First-principles data

crystal & symmetry & case & functional & remark & substitution energy [eV] \\
\hline
Hf3Cu2Al7 & C2/m & Ag substituting for Cu, 1 in 6 & r2SCAN+rVV10 & - & 0.8 \\
Rh$_5$La$_2$B$_4$ & Fmmm, orthorhombic & point defect Au$_{\mathrm{Rh}}$ (site 1 of 3), 1 out of 15 & MACE-MPA-0 (machine-learned potential) & - & 1.8 \\
Pt$_2$La$_2$Ge$_3$ & P2$_1$/m, monoclinic & point defect K$_{\mathrm{La}}$ (9-fold site), 1 out of 8 & rev-vdW-DF2 & doubtful: it includes the strain energy of another functional's geometry & 2.3 \\
Al$_3$PdCa$_3$Ge$_2$ & P31m, trigonal & point defect As$_{\mathrm{Ge}}$, 1 out of 6 & PBEsol & - & -0.9 \\